DFT results

We ran r2SCAN on orthorhombic ZrTi9Ge6 (Amm2) (at 9 gigapascals) and found that its density of states within about 0.4 eV of the Fermi energy is 0.614 states/eV per atom. We ran PBE on rhombohedral Cu3PO4F3 (R3) (keeping the Sn3PO4F3 lattice) and found that its density of states within about 0.4 eV of the Fermi energy is 0.515 states/eV per atom. We ran WC on rhombohedral BaMo6S8 (R-3) ((0001)-plane biaxial strain: +0.8%) (remark: doubtful) and found that its density of states within about 0.4 eV of the Fermi energy is 0.485 states/eV per atom. When Mg2VO4 (Fd-3m) (+2.4% shear strain between [001] and [110]) is calculated with LDA (remark: doubtful), the density of states within about 0.4 eV of the Fermi energy is 0.378 states/eV per atom and the degree of spin polarisation around E_F is 97.12 %.